[DFT-HSE06] TiPt2Zn2 (C2/m, monoclinic), (1 0 0) slab, film 9.2 angstroms in thickness: electronic density of states near the Fermi level (within about 0.2 eV) = 0.493 states/eV per atom
[DFT-r2SCAN] V2MoMn, slab model of the (110) surface, ca. 8 Å thick: electronic density of states near the Fermi level (within about 0.2 eV) = 0.975 states/eV per atom
[DFT-r2SCAN] CaSn2 (R-3m, rhombohedral), (11-20) slab, film 8.8 angstroms in thickness: electronic density of states near the Fermi level (within about 0.2 eV) = 0.625 states/eV per atom
[TASK] RbO2 (C2/c), (010) surface, 4.5 Å film: electronic density of states near the Fermi level (within about 0.2 eV) = 1.732 states/eV per atom